diamond cubic Si (Fd-3m), interstitial Zr, charge 0, spin 1, about C3v symmetry, nucleus: Si with 4 Si at 2.33 to 2.49 Å and 1 Zr at 2.82 Å, 2.82 Å from the atom with the most spin, mean of 3 alike / DD-PBE0 on HSE06 geometries (remark: the ground state is unsure; not fully relaxed) / net spin on the atom (in its Voronoi cell): 0.068 electrons
4H-SiC, oxygen at an interstitial site (O<sub>i</sub>), 4H polytype, charge -1, spin 1/2, about Cs symmetry, nucleus: Si with 4 C at 1.87 to 1.89 Å, 2.73 Å from the atom with the most spin, mean of 2 alike / PBEsol on HSE06 geometries (remark: this charge is never the stable one; probably depends on the cell's size) / net spin on the atom (in its Voronoi cell): 0.044 electrons
monoclinic HfO<sub>2</sub>, lithium dopant on a hafnium site (Li<sub>Hf</sub>), charge -2, spin 1/2, about C1 symmetry, nucleus: Hf with 7 O at 2.04 to 2.26 Å, 4.76 Å from the atom with the most spin / PBEsol on HSE06 geometries (remark: this charge is never the stable one) / net spin on the atom (in its Voronoi cell): 0.001 electrons